| compound | case | theory | remark | result |
|---|---|---|---|---|
| a-In–Ga–Zn–O with cation ratio In:Ga:Zn = 1:3:2 | Ga atom (bonded to 4 O; 3.56 Å from the defect) at an O vacancy holding two H (charge +2; as one H on metal and a hydroxyl; the missing O was bonded to 1 In, 1 Ga and 2 Zn; nearest metals Ga at 1.7 Å, Zn at 2.1 Å, Zn at 2.3 Å, In at 2.8 Å and Ga at 3.5 Å) | LAK on r²SCAN geometries | such values missed their lab check; a learned potential made the glass | quadrupole interaction constant C_Q of the ⁷¹Ga nucleus 6.9 MHz |
| amorphous GaZnO_x (Ga/Zn = 1/5) | Ga atom (bonded to 4 O at 1.79 to 1.94 Å) (the higher in coupling of 2 such), melt-quench model no. 2, without defects | LAK on r²SCAN geometries | such values missed their lab check; a learned potential made the glass; the sign means little, as η is near 1 | quadrupole interaction constant C_Q of the ⁷¹Ga nucleus -19.9 MHz |
| Ga2O3 (amorphous) | Ga atom (bonded to 5 O; to 4 O without the defect; 2.55 Å from the defect) at interstitial H (charge +1; as a hydroxyl; nearest metals Ga at 2.4 Å, Ga at 2.5 Å, Ga at 2.6 Å, Ga at 2.6 Å and Ga at 2.7 Å) | r2SCAN meta-GGA | such values missed their lab check; a learned potential made the glass | quadrupole interaction constant C_Q of the ⁷¹Ga nucleus -21.0 MHz; asymmetry parameter of the nuclear quadrupole interaction 0.79 |
| InGaZnO4 (amorphous) | Ga atom (bonded to 4 O; to 5 O without the defect; 3.55 Å from the defect) at an O vacancy holding one H (charge -1; as H on metal; the missing O was bonded to 2 Ga and 1 Zn; nearest metals Zn at 1.6 Å, Ga at 1.8 Å, Ga at 1.9 Å, Zn at 3.2 Å and In at 3.3 Å) | HSE06 on r²SCAN geometries | such values missed their lab check; a learned potential made the glass; it may ionize in a larger cell; metals trap two of the electrons, and in HSE06 such forms are almost never as stable as charge +1 | quadrupole interaction constant C_Q of the ⁷¹Ga nucleus 25.1 MHz |
| a-In–Ga–Zn–O with cation ratio In:Ga:Zn = 3:1:1 | Ga atom (bonded to 4 O; 2.93 Å from the defect) at interstitial H (charge -1; as H on metal; nearest metals In at 1.8 Å, In at 2.2 Å, Ga at 2.9 Å, In at 3.0 Å and Zn at 3.7 Å) | LAK on r²SCAN geometries | such values missed their lab check; a learned potential made the glass; usually not the lowest form at this charge; includes a lasting rearrangement of the glass | quadrupole interaction constant C_Q of the ⁷¹Ga nucleus -24.2 MHz |
| a-In–Ga–Zn–O with cation ratio In:Ga:Zn = 5:1:3 | Ga atom (bonded to 4 O at 1.81 to 1.91 Å), melt-quench model no. 2, without defects | LAK on r²SCAN geometries | such values missed their lab check; a learned potential made the glass | quadrupole interaction constant C_Q of the ⁷¹Ga nucleus 19.8 MHz |
| amorphous In-Ga oxide (In:Ga = 1:2) | Ga atom (bonded to 4 O; to 5 O without the defect; 3.83 Å from the defect) at interstitial H (charge -1; as a hydroxyl; nearest metals Ga at 2.5 Å, In at 2.6 Å, Ga at 2.7 Å, In at 2.7 Å and In at 3.5 Å) | HSE06 on r²SCAN geometries | such values missed their lab check; a learned potential made the glass; metals trap two of the electrons, and in HSE06 such forms are almost never as stable as charge +1; includes a lasting rearrangement of the glass | quadrupole interaction constant C_Q of the ⁷¹Ga nucleus 33.3 MHz |
| amorphous GaZnO_x (Ga/Zn = 1/2) | Ga atom (bonded to 4 O; to 5 O without the defect; 3.77 Å from the defect) at interstitial H (charge -1; as H on metal; nearest metals Zn at 1.6 Å, Zn at 1.6 Å, Zn at 2.6 Å, Zn at 2.8 Å and Zn at 3.5 Å) | HSE06 on r²SCAN geometries | such values missed their lab check; a learned potential made the glass; usually not the lowest form at this charge; includes a lasting rearrangement of the glass | quadrupole interaction constant C_Q of the ⁷¹Ga nucleus -15.7 MHz |
| amorphous Ga-Zn oxide (Ga:Zn = 2:1) | Ga atom (neighbours O at 1.84, 1.85, 1.89, 1.95 and 2.28 Å; nearest metal Ga at 2.90 Å; 2.37 Å from the defect) at interstitial H (charge +1; as a hydroxyl; nearest metals Ga at 2.4 Å, Zn at 2.5 Å, Zn at 2.5 Å, Ga at 2.7 Å and Ga at 2.8 Å) | LAK on r²SCAN geometries | such values missed their lab check; a learned potential made the glass; the sign means little, as η is near 1 | quadrupole interaction constant C_Q of the ⁷¹Ga nucleus -17.0 MHz; asymmetry parameter of the nuclear quadrupole interaction 0.96 |
| a-In–Ga–Zn–O with cation ratio In:Ga:Zn = 4:2:3 | Ga atom (bonded to 4 O; 2.62 Å from the defect) at interstitial H (charge +1; as a hydroxyl; nearest metals Zn at 2.5 Å, In at 2.6 Å, Ga at 2.6 Å, In at 3.3 Å and Ga at 3.4 Å) | LAK on r²SCAN geometries | such values missed their lab check; a learned potential made the glass; includes a lasting rearrangement of the glass | quadrupole interaction constant C_Q of the ⁷¹Ga nucleus 19.0 MHz |
| a-In–Ga–Zn–O with cation ratio In:Ga:Zn = 1:2:1 | Ga atom (bonded to 6 O; to 5 O without the defect; 3.67 Å from the defect) at an O vacancy holding one H (charge -1; as H on metal; the missing O was bonded to 3 Ga; nearest metals Ga at 1.4 Å, Zn at 2.0 Å, Ga at 2.3 Å, Zn at 3.0 Å and Ga at 3.2 Å) | HSE06 on r²SCAN geometries | such values missed their lab check; a learned potential made the glass; metals trap two of the electrons, and in HSE06 such forms are almost never as stable as charge +1 | quadrupole interaction constant C_Q of the ⁷¹Ga nucleus 16.5 MHz |
| a-In–Ga–Zn–O with cation ratio In:Ga:Zn = 2:1:3 | Ga atom (bonded to 4 O; to 5 O without the defect; 2.29 Å from the defect) at an O vacancy holding one H (charge +1; as H on metal; the missing O was bonded to 2 In, 1 Ga and 1 Zn; nearest metals In at 2.1 Å, In at 2.3 Å, Ga at 2.3 Å, Zn at 3.0 Å and Zn at 3.4 Å) | HSE06 on r²SCAN geometries | such values missed their lab check; a learned potential made the glass | quadrupole interaction constant C_Q of the ⁷¹Ga nucleus 25.3 MHz |
| a-In–Ga–Zn–O with cation ratio In:Ga:Zn = 1:1:2 | Ga atom (bonded to 4 O; 2.84 Å from the defect) at an O vacancy holding one H (charge -1; as H on metal; the missing O was bonded to 2 In and 2 Zn; nearest metals In at 1.7 Å, Zn at 1.9 Å, Zn at 2.0 Å, Zn at 2.6 Å and Zn at 3.3 Å) | LAK on r²SCAN geometries | such values missed their lab check; a learned potential made the glass; it may ionize in a larger cell; metals trap two of the electrons, and in HSE06 such forms are almost never as stable as charge +1; includes a lasting rearrangement of the glass | quadrupole interaction constant C_Q of the ⁷¹Ga nucleus -21.1 MHz |
| amorphous GaZnO_x (Ga/Zn = 5/1) | Ga atom (bonded to 4 O at 1.84 to 1.91 Å), melt-quench model no. 2, without defects | HSE06 on r²SCAN geometries | such values missed their lab check; a learned potential made the glass | quadrupole interaction constant C_Q of the ⁷¹Ga nucleus 35.9 MHz |
| amorphous In-Ga-Zn oxide (In:Ga:Zn = 2:1:2) | Ga atom (with a share of the trapped electrons; neighbours O at 1.88, 1.90 and 1.92 Å; nearest metal In at 2.59 Å; 2.57 Å from the defect) at an O vacancy holding one H (charge -1; as H on metal; the missing O was bonded to 2 Ga and 1 Zn; nearest metals Zn at 1.7 Å, Ga at 1.8 Å, Ga at 2.6 Å, Zn at 2.9 Å and In at 3.2 Å) | LAK on r²SCAN geometries | such values missed their lab check; a learned potential made the glass; it may ionize in a larger cell; metals trap two of the electrons, and in HSE06 such forms are almost never as stable as charge +1; includes a lasting rearrangement of the glass | quadrupole interaction constant C_Q of the ⁷¹Ga nucleus -20.5 MHz; asymmetry parameter of the nuclear quadrupole interaction 0.53 |
| amorphous In-Ga-Zn oxide (In:Ga:Zn = 3:1:2) | Ga atom (bonded to 4 O; 3.50 Å from the defect) at an O vacancy holding two H (charge +2; as one H on metal and a hydroxyl; the missing O was bonded to 2 In and 1 Ga; nearest metals Ga at 1.8 Å, In at 2.2 Å, In at 2.4 Å, Ga at 3.4 Å and Zn at 3.5 Å) | LAK on r²SCAN geometries | such values missed their lab check; a learned potential made the glass; the sign means little, as η is near 1 | quadrupole interaction constant C_Q of the ⁷¹Ga nucleus 11.1 MHz |
| a-In–Ga–Zn–O with cation ratio In:Ga:Zn = 1:3:6 | Ga atom (bonded to 4 O at 1.82 to 1.87 Å), melt-quench model no. 1, without defects | HSE06 on r²SCAN geometries | such values missed their lab check; a learned potential made the glass | quadrupole interaction constant C_Q of the ⁷¹Ga nucleus 24.8 MHz |
| a-In–Ga–Zn–O with cation ratio In:Ga:Zn = 2:1:1 | Ga atom (bonded to 4 O at 1.80 to 1.95 Å), melt-quench model no. 7, without defects | HSE06 on r²SCAN geometries | such values missed their lab check; a learned potential made the glass | quadrupole interaction constant C_Q of the ⁷¹Ga nucleus -25.0 MHz |
| amorphous InGaO_x (In/Ga = 1/5) | Ga atom (bonded to 4 O at 1.84 to 1.90 Å), melt-quench model no. 1, without defects | HSE06 on r²SCAN geometries | such values missed their lab check; a learned potential made the glass | quadrupole interaction constant C_Q of the ⁷¹Ga nucleus 21.2 MHz |
| a-In–Ga–Zn–O with cation ratio In:Ga:Zn = 1:4:1 | Ga atom (bonded to 4 O at 1.83 to 1.87 Å) (the 2nd highest in coupling of 4 such), melt-quench model no. 1, without defects | r²SCAN with semicore states | such values missed their lab check; a learned potential made the glass | quadrupole interaction constant C_Q of the ⁷¹Ga nucleus 9.3 MHz |
| a-In–Ga–Zn–O with cation ratio In:Ga:Zn = 1:1:4 | Ga atom (bonded to 4 O; 3.94 Å from the defect) at an O vacancy (charge +2; the missing O was bonded to 1 In, 1 Ga and 1 Zn; nearest metals In at 2.2 Å, Zn at 2.3 Å, Ga at 2.8 Å, Zn at 3.1 Å and Zn at 3.4 Å) | HSE06 on r²SCAN geometries | such values missed their lab check; a learned potential made the glass | quadrupole interaction constant C_Q of the ⁷¹Ga nucleus -19.0 MHz |
| amorphous InGaO_x (In/Ga = 3/1) | Ga atom (bonded to 5 O; 2.91 Å from the defect) at interstitial H (charge +1; as a hydroxyl; nearest metals In at 2.6 Å, In at 2.7 Å, In at 2.8 Å, Ga at 2.9 Å and In at 3.5 Å) | HSE06 on r²SCAN geometries | such values missed their lab check; a learned potential made the glass | quadrupole interaction constant C_Q of the ⁷¹Ga nucleus -18.0 MHz |
| a-In–Ga–Zn–O with cation ratio In:Ga:Zn = 3:2:1 | Ga atom (bonded to 5 O; 2.51 Å from the defect) at interstitial H (charge -1; as a hydroxyl; nearest metals Zn at 2.3 Å, Ga at 2.5 Å, In at 2.7 Å, In at 2.7 Å and In at 2.7 Å) | r2SCAN meta-GGA | such values missed their lab check; a learned potential made the glass; it may ionize in a larger cell; metals trap two of the electrons, and in HSE06 such forms are almost never as stable as charge +1; includes a lasting rearrangement of the glass | quadrupole interaction constant C_Q of the ⁷¹Ga nucleus 11.8 MHz; asymmetry parameter of the nuclear quadrupole interaction 0.86 |